Calculated properties

We ran r2SCAN+rVV10 on the etch step (*O)3SiH + H2O(g) → (*O)2SiH(OH) + *OH (H2O breaking the Si-O back bond) on α-cristobalite SiO2(101) with 4.9 Si-H per nm² (1.63 nm² cell) and found that its E_HOMO (slab, before reaction, vs. vacuum) is -8.13 eV, its slab LUMO energy vs. vacuum before the reaction step is -0.74 eV and its change in outward dipole moment per cell from the initial surface to the transition state is 0.25 e Å.